## PrPd4Zn2 (I4/mmm)
DFT-r2SCAN results
remark: 4f levels left out
theoretical energy band gap: 0.00 eV

## Y2NiFeO6 (P2_1/c)
r2SCAN+U results
theoretical energy band gap: 0.78 eV

## Hg2SiSe4 (I-4)
DFT-HSE06 results
theoretical energy band gap: 1.66 eV

## CsPdBr3 (Pm-3m)
r2SCAN+rVV10 results
theoretical energy band gap: 0.00 eV

## Ti5VCo2 (P4/mmm)
DFT-r2SCAN results
theoretical energy band gap: 0.00 eV

## silver(I) selenide (P4_2/m)
DFT-HSE06 results
theoretical energy band gap: 1.51 eV
experimental value: Ag2Se (β): band gap 0.07 eV

## cubic Rb2KHoF6
DFT-HSE06 results
remark: 4f levels left out
theoretical energy band gap: 8.33 eV

## RaSi2O3S2 (Cmc21)
DFT-HSE06 results
theoretical energy band gap: 4.66 eV

## LiScCl2 (P6_3/mmc)
DFT-HSE06 results
theoretical energy band gap: 0.80 eV

## delafossite LaCuO2 (R-3m)
DFT-HSE06 results
theoretical energy band gap: 3.88 eV

## Sc3RhO6 (R3)
DFT-HSE06 results
theoretical energy band gap: 3.86 eV

## aluminium metaborate (P6_3mc)
DFT-HSE06 results
theoretical energy band gap: 9.18 eV

## lead difluoride (Fm-3m)
r2SCAN+rVV10 results
theoretical energy band gap: 4.88 eV
experimental value: band gap 5.0 eV (cubic)

## Mn2GeO5 (C2/c)
DFT-r2SCAN results
theoretical energy band gap: 0.74 eV

## CsNaTl2W2O8 (P-3m1)
DFT-HSE06 results
theoretical energy band gap: 5.25 eV

## LiV2F7 (C2/c)
r2SCAN+U results
theoretical energy band gap: 1.61 eV

## TiNbCN (R3m)
DFT-r2SCAN results
theoretical energy band gap: 0.00 eV

## Er2Co3Al9 (Cmcm)
DFT-r2SCAN results
remark: 4f levels left out
theoretical energy band gap: 0.00 eV

## K2SnSe3 (C2/m)
DFT-HSE06 results
theoretical energy band gap: 2.46 eV

## Li2AgYBr6 (C2)
r2SCAN+rVV10 results
theoretical energy band gap: 3.96 eV

## CoThN (P4/nmm)
DFT-r2SCAN results
theoretical energy band gap: 0.00 eV

## Cs2LiAlF6 (P-3m1)
DFT-HSE06 results
theoretical energy band gap: 9.12 eV

## TiMnSn4 (P6222)
DFT-r2SCAN results
theoretical energy band gap: 0.00 eV

## CrTi2O5 (C2/c)
DFT-r2SCAN results
theoretical energy band gap: 0.00 eV

## Cs2NaGaF6 (Fm-3m)
DFT-PBE results
theoretical energy band gap: 5.85 eV

## RbNi(SeH)Se (P21/m)
DFT-HSE06 results
theoretical energy band gap: 2.13 eV

## BaSrTcO4 (P4/nmm)
r2SCAN+rVV10 results
theoretical energy band gap: 1.51 eV

## Cs2NaLiSe4 (I-42m)
DFT-r2SCAN results
theoretical energy band gap: 1.52 eV

## Sr2(HSO4)2(SO4) (C2/c), start: r²SCAN
GW (G₀W₀@r2SCAN) results
theoretical energy band gap: 9.48 eV

## Hg3S2Cl2 (F222)
DD-r2SCANH with spin-orbit coupling results
theoretical energy band gap: 4.14 eV
experimental value: Hg3S2Cl2 (I213): band gap 2.56 eV (indirect)

## Cu2(CO3)Br2 (C2)
DFT-HSE06 results
theoretical energy band gap: 2.25 eV

## Ca2Fe2O5 (P21/m)
r2SCAN+U results
theoretical energy band gap: 1.82 eV